## HfTiSnS6 (space group Cm, monoclinic)
HSE06+D3(BJ) results
remark: doubtful: it includes the strain energy of another functional's geometry
enthalpy of formation: -1.28 eV atom⁻¹

## Ti4VC2N3 (space group R3m, rhombohedral)
TM results
remark: doubtful: it includes the strain energy of another functional's geometry
enthalpy of formation: -1.35 eV atom⁻¹